DFT results

r2SCAN+rVV10 predicts that rhombohedral CaLaNi₂ in R3m, rhombohedral has an intraband plasma frequency of 1.82 eV, an rms band velocity at the Fermi level of 2.22 ×10⁵ m/s, an interconnect figure of merit ρλ of 39.9 ×10⁻¹⁶ Ω m², a lowest free-carrier plasma energy of 1.64 eV, a largest intraband plasma frequency of 1.90 eV and a figure of merit ρλ along the optimal transport axis of 34.5 ×10⁻¹⁶ Ω m².

DFT-r2SCAN gives hexagonal Y₃Mg₃IrCuAu in P6̄, hexagonal an intraband plasma frequency of 3.43 eV, an rms band velocity at the Fermi level of 3.33 ×10⁵ m/s, an interconnect figure of merit ρλ of 15.8 ×10⁻¹⁶ Ω m², a lowest free-carrier plasma energy of 2.71 eV, a largest intraband plasma frequency of 4.55 eV and a figure of merit ρλ along the optimal transport axis of 9.22 ×10⁻¹⁶ Ω m².

DFT-r2SCAN predicts that orthorhombic La₂CoN₃ in Immm, orthorhombic has an intraband plasma frequency of 2.62 eV, an rms band velocity at the Fermi level of 4.00 ×10⁵ m/s, an interconnect figure of merit ρλ of 30.3 ×10⁻¹⁶ Ω m², a lowest free-carrier plasma energy of 0.72 eV, a largest intraband plasma frequency of 4.27 eV and a figure of merit ρλ along the optimal transport axis of 12.0 ×10⁻¹⁶ Ω m².

DFT-r2SCAN predicts that tetragonal YUPt₆ in P4/mmm, tetragonal has an intraband plasma frequency of 3.33 eV, an rms band velocity at the Fermi level of 3.32 ×10⁵ m/s, an interconnect figure of merit ρλ of 21.0 ×10⁻¹⁶ Ω m², a lowest free-carrier plasma energy of 3.20 eV, a largest intraband plasma frequency of 3.39 eV and a figure of merit ρλ along the optimal transport axis of 18.4 ×10⁻¹⁶ Ω m².

DFT-r2SCAN gives monoclinic CoNi₄Pt₃ in C2/m, monoclinic an intraband plasma frequency of 5.75 eV, an rms band velocity at the Fermi level of 4.88 ×10⁵ m/s, an interconnect figure of merit ρλ of 8.95 ×10⁻¹⁶ Ω m², a lowest free-carrier plasma energy of 4.57 eV, a largest intraband plasma frequency of 6.70 eV and a figure of merit ρλ along the optimal transport axis of 6.54 ×10⁻¹⁶ Ω m².

DFT-r2SCAN gives V4Mn5Ru in P4/mmm an intraband plasma frequency of 3.50 eV, an rms band velocity at the Fermi level of 3.01 ×10⁵ m/s, an interconnect figure of merit ρλ of 14.5 ×10⁻¹⁶ Ω m², a lowest free-carrier plasma energy of 2.87 eV, a largest intraband plasma frequency of 3.78 eV and a figure of merit ρλ along the optimal transport axis of 12.6 ×10⁻¹⁶ Ω m².

DFT-r2SCAN gives cubic TaNb₂Mo in F4̄3m, cubic an intraband plasma frequency of 8.42 eV, an rms band velocity at the Fermi level of 6.64 ×10⁵ m/s and an interconnect figure of merit ρλ of 4.96 ×10⁻¹⁶ Ω m².

DFT-r2SCAN gives tetragonal Y₂Rh₅ZnB₂ in P4/mbm, tetragonal an intraband plasma frequency of 3.79 eV, an rms band velocity at the Fermi level of 4.44 ×10⁵ m/s, an interconnect figure of merit ρλ of 16.1 ×10⁻¹⁶ Ω m², a lowest free-carrier plasma energy of 3.19 eV, a largest intraband plasma frequency of 4.77 eV and a figure of merit ρλ along the optimal transport axis of 10.1 ×10⁻¹⁶ Ω m².

r2SCAN+rVV10 predicts that orthorhombic Ba₂AlZrS₅ in Cmc2₁, orthorhombic has an intraband plasma frequency of 1.56 eV, an rms band velocity at the Fermi level of 3.13 ×10⁵ m/s, an interconnect figure of merit ρλ of 70.9 ×10⁻¹⁶ Ω m², a lowest free-carrier plasma energy of 0.14 eV, a largest intraband plasma frequency of 2.58 eV and a figure of merit ρλ along the optimal transport axis of 25.8 ×10⁻¹⁶ Ω m².

DFT-r2SCAN gives RhPt12Sb3 in P4/mmm an intraband plasma frequency of 2.52 eV, an rms band velocity at the Fermi level of 2.46 ×10⁵ m/s, an interconnect figure of merit ρλ of 23.4 ×10⁻¹⁶ Ω m², a lowest free-carrier plasma energy of 1.33 eV, a largest intraband plasma frequency of 2.94 eV and a figure of merit ρλ along the optimal transport axis of 18.0 ×10⁻¹⁶ Ω m².

DFT-r2SCAN predicts that TiTe in P-6m2 has an intraband plasma frequency of 1.09 eV, an rms band velocity at the Fermi level of 1.97 ×10⁵ m/s, an interconnect figure of merit ρλ of 94.7 ×10⁻¹⁶ Ω m², a lowest free-carrier plasma energy of 1.03 eV, a largest intraband plasma frequency of 1.21 eV and a figure of merit ρλ along the optimal transport axis of 80.9 ×10⁻¹⁶ Ω m².

DFT-r2SCAN predicts that orthorhombic Sc₂ZrCo in Cmcm, orthorhombic has an intraband plasma frequency of 2.77 eV, an rms band velocity at the Fermi level of 2.74 ×10⁵ m/s, an interconnect figure of merit ρλ of 19.2 ×10⁻¹⁶ Ω m², a lowest free-carrier plasma energy of 1.45 eV, a largest intraband plasma frequency of 3.97 eV and a figure of merit ρλ along the optimal transport axis of 9.93 ×10⁻¹⁶ Ω m².

DFT-r2SCAN gives cubic VRuRhGa in F4̄3m, cubic an intraband plasma frequency of 2.13 eV, an rms band velocity at the Fermi level of 1.62 ×10⁵ m/s, an interconnect figure of merit ρλ of 18.5 ×10⁻¹⁶ Ω m² and a transport spin polarization Pt of 85 %.

DFT-r2SCAN gives ZrRhPtIn in F-43m an intraband plasma frequency of 4.79 eV, an rms band velocity at the Fermi level of 5.28 ×10⁵ m/s and an interconnect figure of merit ρλ of 11.6 ×10⁻¹⁶ Ω m².

DFT-r2SCAN gives Tm3Ni6Ga2 in Im-3m an intraband plasma frequency of 2.23 eV, an rms band velocity at the Fermi level of 2.30 ×10⁵ m/s and an interconnect figure of merit ρλ of 26.0 ×10⁻¹⁶ Ω m².

DFT-r2SCAN gives tetragonal MgPd₁₄Bi in P4/mmm, tetragonal an intraband plasma frequency of 3.47 eV, an rms band velocity at the Fermi level of 2.53 ×10⁵ m/s, an interconnect figure of merit ρλ of 11.7 ×10⁻¹⁶ Ω m², a lowest free-carrier plasma energy of 3.20 eV, a largest intraband plasma frequency of 3.60 eV and a figure of merit ρλ along the optimal transport axis of 11.1 ×10⁻¹⁶ Ω m².

DFT-r2SCAN gives hexagonal Pd₆Ge₂S in P6̄2m, hexagonal an intraband plasma frequency of 3.88 eV, an rms band velocity at the Fermi level of 5.14 ×10⁵ m/s, an interconnect figure of merit ρλ of 17.7 ×10⁻¹⁶ Ω m², a lowest free-carrier plasma energy of 3.83 eV, a largest intraband plasma frequency of 3.97 eV and a figure of merit ρλ along the optimal transport axis of 15.9 ×10⁻¹⁶ Ω m².

DFT-r2SCAN predicts that rhombohedral CoNi₂AuAl₄ in R3̄m, rhombohedral has an intraband plasma frequency of 4.60 eV, an rms band velocity at the Fermi level of 6.52 ×10⁵ m/s, an interconnect figure of merit ρλ of 16.0 ×10⁻¹⁶ Ω m², a lowest free-carrier plasma energy of 2.71 eV, a largest intraband plasma frequency of 5.30 eV and a figure of merit ρλ along the optimal transport axis of 12.1 ×10⁻¹⁶ Ω m².

DFT-r2SCAN gives cubic YMg₂Zn in F4̄3m, cubic an intraband plasma frequency of 5.02 eV, an rms band velocity at the Fermi level of 7.32 ×10⁵ m/s and an interconnect figure of merit ρλ of 14.6 ×10⁻¹⁶ Ω m².

DFT-r2SCAN predicts that hexagonal Mn₄InGaC₂ in P6̄m2, hexagonal has an intraband plasma frequency of 2.31 eV, an rms band velocity at the Fermi level of 2.50 ×10⁵ m/s, an interconnect figure of merit ρλ of 28.7 ×10⁻¹⁶ Ω m², a lowest free-carrier plasma energy of 1.38 eV, a largest intraband plasma frequency of 2.65 eV and a figure of merit ρλ along the optimal transport axis of 22.1 ×10⁻¹⁶ Ω m².

DFT-r2SCAN gives tetragonal Ti₄NiAl₁₁ in P4mm, tetragonal an intraband plasma frequency of 2.52 eV, an rms band velocity at the Fermi level of 3.46 ×10⁵ m/s, an interconnect figure of merit ρλ of 28.6 ×10⁻¹⁶ Ω m², a lowest free-carrier plasma energy of 1.00 eV, a largest intraband plasma frequency of 3.00 eV and a figure of merit ρλ along the optimal transport axis of 20.3 ×10⁻¹⁶ Ω m².

DFT-r2SCAN gives YSc4Rh2 in P21/m an intraband plasma frequency of 2.04 eV, an rms band velocity at the Fermi level of 1.93 ×10⁵ m/s, an interconnect figure of merit ρλ of 25.0 ×10⁻¹⁶ Ω m², a lowest free-carrier plasma energy of 1.86 eV, a largest intraband plasma frequency of 2.26 eV and a figure of merit ρλ along the optimal transport axis of 21.1 ×10⁻¹⁶ Ω m².

DFT-r2SCAN gives Ir4CuAl5 in P4/mmm an intraband plasma frequency of 3.90 eV, an rms band velocity at the Fermi level of 6.39 ×10⁵ m/s, an interconnect figure of merit ρλ of 24.6 ×10⁻¹⁶ Ω m², a lowest free-carrier plasma energy of 3.88 eV, a largest intraband plasma frequency of 3.94 eV and a figure of merit ρλ along the optimal transport axis of 17.6 ×10⁻¹⁶ Ω m².

DFT-r2SCAN gives monoclinic Ni₃IrGa₂ in P2/m, monoclinic an intraband plasma frequency of 4.17 eV, an rms band velocity at the Fermi level of 3.61 ×10⁵ m/s, an interconnect figure of merit ρλ of 11.3 ×10⁻¹⁶ Ω m², a lowest free-carrier plasma energy of 3.71 eV, a largest intraband plasma frequency of 4.79 eV and a figure of merit ρλ along the optimal transport axis of 9.00 ×10⁻¹⁶ Ω m².

r2SCAN+rVV10 gives monoclinic Ni₃PtTe₈ in C2/m, monoclinic an intraband plasma frequency of 4.05 eV, an rms band velocity at the Fermi level of 5.36 ×10⁵ m/s, an interconnect figure of merit ρλ of 17.9 ×10⁻¹⁶ Ω m², a lowest free-carrier plasma energy of 3.85 eV, a largest intraband plasma frequency of 4.18 eV and a figure of merit ρλ along the optimal transport axis of 16.4 ×10⁻¹⁶ Ω m².

r2SCAN+rVV10 gives rhombohedral Bi₃S₄ in R3̄m, rhombohedral an intraband plasma frequency of 2.95 eV, an rms band velocity at the Fermi level of 5.15 ×10⁵ m/s, an interconnect figure of merit ρλ of 31.9 ×10⁻¹⁶ Ω m², a lowest free-carrier plasma energy of 0.99 eV, a largest intraband plasma frequency of 3.54 eV and a figure of merit ρλ along the optimal transport axis of 22.6 ×10⁻¹⁶ Ω m².

DFT-r2SCAN predicts that LaAgGa6 in P4/mmm has an intraband plasma frequency of 4.32 eV, an rms band velocity at the Fermi level of 8.04 ×10⁵ m/s, an interconnect figure of merit ρλ of 22.9 ×10⁻¹⁶ Ω m², a lowest free-carrier plasma energy of 3.40 eV, a largest intraband plasma frequency of 4.71 eV and a figure of merit ρλ along the optimal transport axis of 19.8 ×10⁻¹⁶ Ω m².

DFT-r2SCAN predicts that Hf3TiCu2 in P4mm has an intraband plasma frequency of 3.22 eV, an rms band velocity at the Fermi level of 3.73 ×10⁵ m/s, an interconnect figure of merit ρλ of 19.2 ×10⁻¹⁶ Ω m², a lowest free-carrier plasma energy of 2.51 eV, a largest intraband plasma frequency of 3.53 eV and a figure of merit ρλ along the optimal transport axis of 15.8 ×10⁻¹⁶ Ω m².

DFT-r2SCAN gives Ni4Cu3Sn in Pmma an intraband plasma frequency of 4.25 eV, an rms band velocity at the Fermi level of 4.13 ×10⁵ m/s, an interconnect figure of merit ρλ of 11.8 ×10⁻¹⁶ Ω m², a lowest free-carrier plasma energy of 3.90 eV, a largest intraband plasma frequency of 4.43 eV and a figure of merit ρλ along the optimal transport axis of 10.5 ×10⁻¹⁶ Ω m².

r2SCAN+rVV10 predicts that rhombohedral BaAg₆Cl₁₂ in R3̄, rhombohedral has an intraband plasma frequency of 1.39 eV, an rms band velocity at the Fermi level of 1.67 ×10⁵ m/s, an interconnect figure of merit ρλ of 45.1 ×10⁻¹⁶ Ω m², a lowest free-carrier plasma energy of 1.06 eV, a largest intraband plasma frequency of 1.53 eV and a figure of merit ρλ along the optimal transport axis of 38.1 ×10⁻¹⁶ Ω m².

DFT-r2SCAN predicts that Ba3Rh4In2 in C2/m has an intraband plasma frequency of 2.47 eV, an rms band velocity at the Fermi level of 3.34 ×10⁵ m/s, an interconnect figure of merit ρλ of 29.3 ×10⁻¹⁶ Ω m², a lowest free-carrier plasma energy of 1.69 eV, a largest intraband plasma frequency of 3.03 eV and a figure of merit ρλ along the optimal transport axis of 20.3 ×10⁻¹⁶ Ω m².

DFT-r2SCAN gives tetragonal ScNi₂Ge₃ in I4/mmm, tetragonal an intraband plasma frequency of 4.25 eV, an rms band velocity at the Fermi level of 4.73 ×10⁵ m/s, an interconnect figure of merit ρλ of 13.7 ×10⁻¹⁶ Ω m², a lowest free-carrier plasma energy of 3.65 eV, a largest intraband plasma frequency of 4.52 eV and a figure of merit ρλ along the optimal transport axis of 12.0 ×10⁻¹⁶ Ω m².